DFT results

| compound | symmetry | case | method | result |
|---|---|---|---|---|
| β-phase ZrF4(100) | - | ligand transfer F* + AlCl3 → Cl* + AlFCl2, which hands Cl to a top Zr atom (originally bonded to 6 F), 1.54 nm^2 surface supercell | r2SCAN+rVV10 | zero-point energy contribution to the activation energy from the adsorbed state -0.01 eV; zero-point correction to the apparent activation barrier, measured from the separated reactants 0.06 eV; ZPE correction to E_ads before reaction 0.07 eV; zero-point contribution to the reaction energy with reactants and products both at infinite separation 0.00 eV |
| alpha-Al2O3 | R-3c, No. 167 | Ag substitutional on Al (Ag_Al) | r2SCAN meta-GGA | nearest-neighbor Ag-O distance (charge state -2) 2.07 Å; off-centre displacement of the Ag atom at charge -2 0.52 Å |